Q: What does r2SCAN+D3(BJ) give for EuRuAs (P4/nmm)?
A: The magnetic moment is 2.51 μB per atom.

Q: What does DFT-PBEsol give for SrCuMnGe2 (I-4m2) (uniaxial [001] strain of +1%)?
A: The magnetic moment is 0.66 μB per atom.

Task: estimate the DFT-PBEsol result for CuMnS2 (P63/mmc) (in the CuCoS2 lattice).
Answer: magnetic moment 0.50 μB per atom

Q: What does PBEsol+SOC give for CrSeSO8 (Cm)?
A: The magnetic moment is 0.18 μB per atom.

Q: What does rev-vdW-DF2 give for VOF2 (Imm2) (parallel spin alignment)?
A: The magnetic moment is 0.25 μB per atom.

Task: estimate the MGGAC result for NiAgB2Cl8 (P-3m1).
Answer: magnetic moment 0.08 μB per atom

Q: What does DFT-r2SCAN give for Rh2CoPb (I4/mmm) (remark: doubtful: it relaxed to a cell whose proportions differ from the given one's by over 8%)?
A: The magnetic moment is 0.62 μB per atom.

Task: estimate the DFT-r2SCAN result for VMo2O8 (P-3m1).
Answer: magnetic moment 0.09 μB per atom

Q: What does DFT-PBEsol give for Ni3Co3Ga2 (Pmmm)?
A: The magnetic moment is 0.60 μB per atom.

Task: estimate the HSE06+D3(BJ) result for C26H12Br4FeO2S12 (C2/c) (+2% biaxial strain in the (001) plane, other dimensions held).
Answer: magnetic moment 0.07 μB per atom

Task: estimate the optB88-vdW+SOC result for MnIr2Ge (Fm-3m).
Answer: magnetic moment 1.17 μB per atom

Q: What does AM05 give for Mn4Pt2CuAg (C222)?
A: The magnetic moment is 0.03 μB per atom.

Q: What does DFT-r2SCAN give for MnFe6Ge6 (P6/mmm) (uniaxial [11-20] strain of +1%)?
A: The magnetic moment is 1.31 μB per atom.

Task: estimate the DFT (LDA) result for Fe2Rh5Cu (I4/mmm).
Answer: magnetic moment 0.00 μB per atom

Q: What does DFT-HSE06 give for Fe5Zn2Si (Cmmm) (remark: not the ground state)?
A: The magnetic moment is 1.33 μB per atom.

Task: estimate the AM05 result for MgMnSe2 (P-4m2) (+2% biaxial strain in the (001) plane, other dimensions held).
Answer: magnetic moment 1.25 μB per atom